First-principles data

With r2SCAN ΔSCF on r2SCAN+rVV10 geometries, we obtain for a C atom (bonded to 3 H and C; one of 8 alike) of intact adsorbed Ti(OiPr)4 on distorted form of the adsorbate-free c-TaN(100) surface (θ = 0.65 nm⁻²) (remark: not checked against measurements; the thin slab distorts; the surface is metastable, as it has a lower form; the slab is probably too thin, so it may be 0.4 eV off) an initial-state part of the C 1s shift (relative to C bonded to 3 H and C in gaseous Ti(OiPr)4, after adding the adsorbate-free surface's work function) of 0.81 eV.